Calculated properties

r2SCAN+rVV10 predicts that one Fe atom on suspended single-layer 1H-MoSe2 with two adjacent Se2 double vacancies, each an empty column (where it lands) (remark: this method missed its lab check) has an out-of-plane distance from the center plane of the sheet of 1.41 Å.
r2SCAN+rVV10 predicts that one Ti atom on free-standing monolayer 1H-MoTe2 with two Te vacancies, one in each face and as close as they can be (where it lands) (remark: this method missed its lab check) has an out-of-plane distance from the center plane of the sheet of 1.79 Å.
r2SCAN+rVV10 gives one Al atom on free-standing monolayer h-BN with a single B vacancy, at 2% biaxial tension (where it lands) (remark: this method missed its lab check) an out-of-plane distance from the center plane of the sheet of 0.13 Å.
r2SCAN+rVV10 predicts that a lone Pd atom on a free-standing graphene membrane with a divacancy, 4 of its perimeter carbon atoms being replaced by O (where it lands) (remark: this method missed its lab check) has an out-of-plane distance from the center plane of the sheet of 2.10 Å.
r2SCAN+rVV10 gives single Nb adatom on freestanding single-layer h-BN with an N-centred tetravacancy (central N and its three neighbours removed) (where it lands) (remark: this method missed its lab check) an out-of-plane distance from the center plane of the sheet of 0.00 Å.
r2SCAN+rVV10 gives one Mg atom on free-standing monolayer 1H-WSe2 with a vacancy of one W and all its six Se neighbours (where it lands) (remark: this method missed its lab check) an out-of-plane distance from the center plane of the sheet of 0.01 Å.
r2SCAN+rVV10 predicts that single V atom on freestanding pristine graphene (where it lands) (remark: this method missed its lab check) has an out-of-plane distance from the center plane of the sheet of 1.93 Å.
r2SCAN+rVV10 gives a lone Al atom on a free-standing graphene membrane with a divacancy, 4 of its perimeter carbon atoms being replaced by N (where it lands) (remark: this method missed its lab check) an out-of-plane distance from the center plane of the sheet of 0.02 Å.